First-principles data

Q: What does PBEsol give for MgAg₂SiS₄ in No. 111?
A: The elastic Debye temperature is 265.1 K.

Q: What does PBEsol give for Ag2Cu3Al2 in C2/m?
A: The elastic Debye temperature is 304.7 K.

Q: What does PBEsol give for Pb₂TeCl₂ in No. 164?
A: The elastic Debye temperature is 147.6 K.

Q: What does PBEsol give for BaCdSe₂ in No. 194?
A: The elastic Debye temperature is 186.2 K.

Task: estimate the PBEsol result for In₂Ga₂P₃Sb in No. 35.
Answer: elastic Debye temperature 298.8 K

Q: What does PBEsol give for NaAlS₂ in No. 166?
A: The elastic Debye temperature is 499.8 K.

Task: estimate the PBEsol result for Sr₂PdH₄ in No. 139.
Answer: elastic Debye temperature 300.9 K

Task: estimate the LC-ωPBE result for BaSrZrPdO₆ in No. 216.
Answer: elastic Debye temperature 576.1 K

Q: What does PBEsol give for Y₂PdZnO₆ in No. 148?
A: The elastic Debye temperature is 378.4 K.

Q: What does PBE0-1/3 give for CsRb₃K₂Tl₂Te₄ in No. 6?
A: The elastic Debye temperature is 86.54 K.

Task: estimate the PBEsol result for YAgSe₂ in No. 156.
Answer: elastic Debye temperature 187.5 K

Q: What does PBEsol give for KNaAg₂Te₂ in No. 164?
A: The elastic Debye temperature is 182.6 K.

Q: What does N12 give for NaGeP in R3m?
A: The elastic Debye temperature is 348.1 K.

Task: estimate the PBEsol result for Sc2Tl2SSe3 in P3m1.
Answer: elastic Debye temperature 239.0 K

Task: estimate the SG4 result for MgSc2In in P4/mmm.
Answer: elastic Debye temperature 350.3 K

Task: estimate the HISS result for Ir₄Bi₄TeSe₃ in No. 146.
Answer: elastic Debye temperature 312.2 K

Task: estimate the PET-OMAD-S (machine-learned potential) result for GaB₄P₄Sb in No. 44.
Answer: elastic Debye temperature 614.8 K

Q: What does PBEsol give for AlVO₄ in No. 12?
A: The elastic Debye temperature is 635.6 K.

Task: estimate the r²SCAN+rVV10 result for MgCdZn₂O₄ in No. 25.
Answer: elastic Debye temperature 357.5 K

Task: estimate the PBEsol result for YAlIn₂N₄ in No. 111.
Answer: elastic Debye temperature 396.2 K

Task: estimate the PBEsol result for CuAl₅ in No. 10.
Answer: elastic Debye temperature 394.9 K

Task: estimate the PBEsol result for ZrS2 in P21/m.
Answer: elastic Debye temperature 371.3 K

Q: What does PBEsol give for NaInTe₂ in No. 122?
A: The elastic Debye temperature is 108.3 K.

Q: What does HSE06 give for CaMgAu₂ in No. 123?
A: The elastic Debye temperature is 201.6 K.